| Compound | Space group | Theory | Result |
|---|---|---|---|
| Ti$_3$NbW$_2$C$_6$ | C2/m, no. 12 | DFT-PBEsol | net moment 0.00 μB/atom |
| NbMo2Al | P4122 | r2SCAN, from the optical spectrum | plasma energy of the free electrons 2.29 eV |